1. amorphous indium gallium zinc oxide with an atomic ratio of In:Ga:Zn = 3:1:1, O atom (bonded to 4 In and 1 Zn; 3.00 Å from the defect) at an O vacancy (charge 0; the missing O was bonded to 2 In and 2 Zn; nearest metals In at 1.7 Å, Zn at 2.1 Å, In at 2.2 Å, Zn at 2.6 Å and Ga at 3.2 Å): LAK on r2SCAN geometries (remark: such values missed their lab check; a learned potential made the glass; the sign means little, as η is near 1) ¹⁷O quadrupole coupling constant (C_Q) 1.99 MHz
2. Si, interstitial H atom next to a substitutional C impurity (Hᵢ–C_Si), μ_tot(q = +1) = 0 μB, μ_tot(q = 0) = 1 μB: HSE06 hybrid DFT (remark: such values missed their lab check) reorganization energy in charge state +1, from the optimized geometry of charge state 0 0.10 eV, S (q = +1, from the q = 0 geometry) 3.5, effective phonon energy ħΩ in charge state +1, along the +1/0 configuration coordinate 30 meV, reorganization energy in charge state 0, from the optimized geometry of charge state +1 0.08 eV, S (q = 0, from the q = +1 geometry) 3.0, effective phonon energy ħΩ in charge state 0, along the +1/0 configuration coordinate 27 meV